DFT results

We ran HSE06 ΔSCF on r2SCAN+rVV10 geometries on a Ti atom (bonded to 4 O) of gaseous tetrakis(tert-butoxo)titanium (Ti(OtBu)4) (molecule in vacuo) (remark: its calibration, in a metal, may not carry over; less sure for a transition metal in a compound) and found that its core-level Ti 2p3/2 binding energy (from the vacuum level, calibrated to one measured line) is 462.33 eV.

When a Ti atom (bonded to 3 O at 2.02 to 2.33 Å and 3 N at 2.07 to 2.10 Å; in the electrode's outer plane) in a stack of TiN(111)/m-HfO2(001)/TiN(111) stack is calculated with r2SCAN ΔSCF (remark: atoms' shifts narrowly missed their lab check; one small model of the interface), the core-level Ti 2p3/2 binding energy (from the Fermi level, calibrated to one measured line) is 455.04 eV and the core-level Ti 2p binding-energy shift (relative to the mean line inside the electrode) is -0.17 eV.

When a surface Ti atom (bonded to 6 C; 2.2 Å below the surface's top heavy atom; one of 13 alike) of bare TiC(100) is calculated with r2SCAN ΔSCF on r2SCAN+rVV10 geometries (remark: its lab check passed, but had no case like this; its calibration, in a metal, may not carry over), the core-level Ti 2p3/2 binding energy (from the Fermi level, calibrated to one measured line) is 454.36 eV.

When a surface Ti atom (bonded to 5 N, and to N of the adsorbate; 0.1 Å below the adsorbate-free surface's top heavy atom; one of 2 alike) beside the adsorbed product of the step Hf(NMe2)4 → Hf(NMe2)3* + NMe2* on clean TiN(100) surface (areal coverage of 0.86 per square nanometer) is calculated with PBEsol ΔSCF on r2SCAN+rVV10 geometries (remark: its lab check passed, but had no case like this; the program warned about the relaxation's electronic state; its calibration, in a metal, may not carry over; the product may have lower forms), the core-level Ti 2p3/2 binding energy (from the Fermi level, calibrated to one measured line) is 454.69 eV.